| compound | symmetry | case | theory | softest optical mode frequency at q = 0 (negative if unstable) [cm⁻¹] |
|---|---|---|---|---|
| NaNbS2 | P63/mmc | -2.25% biaxial strain in the (0001) plane, other dimensions held | PET-MAD-S 1.6 (machine-learned potential) | 60.57 |